According to r2SCAN, from the optical spectrum, C2 Cl2 Zr3 in P3m1, trigonal has a conduction-electron plasma energy of 1.99 eV.
At the r2SCAN+rVV10, from the optical spectrum level, Cu3InS4 in I-42m shows a conduction-electron plasma energy of 3.67 eV.